DFT results

r2SCAN gives substitutional aluminum on the carbon site (Al_{C}) in 4H-SiC (space group P6_3mc) (lowest-energy structure taken separately for each charge) (remark: the same atoms are lower as another defect; not checked against measurements) an Ω_rel at q = 0 of 18.7 Å^3, a dE_f/dε for biaxial strain in the (001) plane, tension positive, q = 0 of -426 meV/%, a strain sensitivity of the defect formation energy under [100] uniaxial tensile stress, signed minimum over orientations (q = 0) of -201 meV/% and a dE_f/dε for uniaxial stress ∥ [100] (ε > 0 in tension, q = 0, max. over orientations) of -155 meV/%. transition-state theory on ωB97M-V//PBE0-D3(BJ) predicts that the gas-phase reaction Zr(OtBu)4 → Zr(OH)(OtBu)3 + Me2C=CH2 (remark: not checked against measurements) has a common logarithm of the unimolecular rate coefficient in the high-pressure limit (s⁻¹), 200 °C of -15.5, a common logarithm of the unimolecular rate coefficient in the high-pressure limit (s⁻¹), 300 °C of -10.6 and a common logarithm of the unimolecular rate coefficient in the high-pressure limit (s⁻¹), 400 °C of -7.1. PBEsol on HSE06 geometries gives F on O's site in rutile TiO2 (space group P42/mnm) (charge 0, spin 1/2, about Cs symmetry, nucleus: Ti with 6 O at 1.92 to 2.00 Å, 3.5 Å from the atom with the most spin) (remark: not checked against measurements) an e²qQ/h of ⁴⁷Ti of -11.0 MHz. RPBE ΔSCF on r2SCAN+rVV10 geometries predicts that a surface Co atom (bonded to 7 Si, and to Cl of the adsorbate; 0.5 Å below the adsorbate-free surface's top heavy atom) beside reacted HfCl4 (split into Cl3Hf (on Co and Si) and Cl (on Co and Si)) on clean Si-Co-Si trilayer-terminated CoSi2(111) (surface coverage 0.91 nm⁻²) (remark: its lab check passed, but had no case like this; its calibration, in a metal, may not carry over; other products may be lower) has a Co 2p3/2 binding energy (referenced to the Fermi level, calibrated to one measured line) of 778.33 eV. r2SCAN with HSE06 band edges gives Zr on Al's site in CuAu-ordered GaAlAs2 (space group P-4m2) (an ordered alloy) (remark: such peaks were too low in GaN; this method missed its lab check on levels) an emission maximum assuming radiative hole capture by a center of charge 0 of 1.13 eV. r2SCAN predicts that the 9 O atoms (those within 4 Å of the defect) at an O vacancy (charge 0; the missing O was bonded to 2 In and 1 Zn; nearest metals In at 1.8 Å, Zn at 2.2 Å, In at 2.5 Å, Ga at 3.3 Å and In at 3.6 Å) in low-density a-InGaZnO4 (ρ = 4.75 g/cm³) (remark: not checked against measurements; a learned potential made the glass; includes a lasting rearrangement of the glass) has an average initial-state O 1s core-level binding energy shift relative to the same atoms in the defect-free structure of 0.11 eV. PBE0-D3(BJ)//ωB97X-D3(BJ) gives the gas-phase ion-pair dissociation e⁻ + AlF2Cl → AlFCl⁺ + F⁻ + e⁻ (remark: not checked against measurements) a thermochemical reaction threshold ΔE(0 K) of 11.45 eV. optB88-vdW//rev-vdW-DF2 gives cyclo[C(CC)CCH(O)CHCHCH]_ads → cyclo[C(CC)CCH(O)CCHCH]_ads + H_ads at the molybdenum (111) surface (remark: not checked against measurements) a reaction energy for separately adsorbed reactants and products of 0.47 eV. r2SCAN predicts that the aluminum-fluorine pair (Al_{Ga}–F_{i}) in gallium nitride GaN (charge state -1) (remark: such values missed their lab check, which had only other elements) has an initial-state Ga 2p core-level shift (CLS) in binding energy vs. pristine bulk, mean over 2 atoms 2.4 Å from the defect centre of -0.54 eV, an initial-state Ga 2p core-level shift (CLS) in binding energy vs. pristine bulk, mean over 2 atoms 2.7 Å from the defect centre of -0.34 eV, an initial-state Ga 2p core-level shift (CLS) in binding energy vs. pristine bulk, mean over 2 atoms 3.4 Å from the defect centre of -0.46 eV, an initial-state Ga 2p BE shift vs. pristine bulk (one atom, 3.5 Å from defect center) of -0.34 eV and an initial-state Ga 2p BE shift vs. pristine bulk (one atom, 3.6 Å from defect center) of -0.55 eV. detailed balance with unit sticking on rev-vdW-DF2 predicts that CH3CH2CH3 adsorbed on Co(0001) (remark: this method missed its lab check on binding energies) has a log10(k_des/s⁻¹) at 200 °C of 11.8, a log10(k_des/s⁻¹) at 300 °C of 12.3 and a log10(k_des/s⁻¹) at 400 °C of 12.6. r2SCAN+rVV10 gives the reaction Ru(tmm)(CO)3 → C7H5O3Ru* + H* (by C-H scission; Ru(tmm)(CO)3 = tricarbonyl(trimethylenemethane)ruthenium) at a full inhibitor layer of methanethiol (bound by MeSH → CH3S* + ½ H2; 6.3 per nm²) on bare Ru(0001) (1.57 nm² cell) (remark: an unconfirmed saddle; the inhibitors move aside, over an unknown barrier) an interatomic distance between the reacting carbon and hydrogen atoms at the transition state of 1.57 Å, an interatomic distance between the reacting hydrogen and ruthenium atoms at the transition state of 1.76 Å and an interatomic distance between the reacting carbon and ruthenium atoms at the transition state of 2.05 Å. ωB97M-V//r2SCAN+rVV10 predicts that TiI4 adsorbed on β-Si3N4(0001) with 6.0 NH2 and 6.0 NH per nm² (coverage 0.67 per nm², intact) (remark: not checked against measurements; a bond of the surface opens) has an electronic adsorption energy ΔE_ads, exothermic negative of -1.11 eV.